* HCl on Si-terminated tetragonal MoSi2(112) with 8.1 preadsorbed Cl atoms per nm², lateral cell area: 1.24 nm²: rev-vdW-DF2 (remark: this method missed its lab check on clean surfaces; the surface itself rearranges; the layer rearranges into a lower form than its reference; may include a further rebuilding of the surface) binding energy to the surface (negative if bound) -0.20 eV, ΔE_ads relative to the clean surface (positive = weaker adsorption) 0.08 eV
* Si(100)-(2×1):H,OH with one of each on every dimer and all OH along the same edge of the row, F atom (bonded to Si of the surface; accepting an H bond from O; one of 2 alike) of reacted XeF2 (split into Xe (with no bond to the surface) and 2 × F (on Si)), coverage 0.85 × 10¹⁴ cm⁻²: r2SCAN ΔSCF on r2SCAN+rVV10 geometries (remark: its lab check passed, but had no case like this; other products may be lower) binding energy E_b of the fluorine 1s level with respect to the vacuum level of the surface without adsorbates (calibrated to one measured line) 690.01 eV
* low-density non-crystalline InGaZnO4 (mass density 4.75 g/cm³), O atom (bonded to 1 In and 2 Zn at 1.90 to 2.01 Å), no defects, quench #2: r2SCAN with semicore states (remark: such values missed their lab check; a learned potential made the glass) ¹⁷O quadrupole coupling constant (C_Q) 4.01 MHz
* TS for B penetration into the Ni/Si-terminated NiSi(111) surface, axes b < a < c, 1.3 B atoms/nm², between its most stable site on the surface and that up to 2.15 Å deep: rev-vdW-DF2 maximum host-atom displacement 0.40 Å, host-lattice distortion energy E_dist 0.76 eV